Crystal, Symmetry, System, Method, (+/0) CTL above the VBM [eV], (+/0) CTL below the CBM [eV], (0/−) CTL above the VBM [eV], (0/−) CTL below the CBM [eV]
KNaTe, Pnma, Sb on Te's site, r2SCAN+rVV10 with HSE06 band edges, 0.40, 2.50, 1.47, 1.43